With DD-PBE0 on HSE06 geometries, we obtain for a pair made of Sc at the Al position and Y at the Al position (ScAl–YAl) in 2H-AlN (charge -1, spin 1/2, about C1 symmetry, nucleus: Al with 4 N at 1.85 to 1.90 Å, 5.4 Å from the atom with the most spin) (remark: rough, as it's sensitive to the k-mesh; the isotropic part lacks core polarization) an isotropic ²⁷Al HFCC of 16.3 MHz and a ²⁷Al anisotropic hyperfine constant b (A∥ = a + 2b) of 0.60 MHz.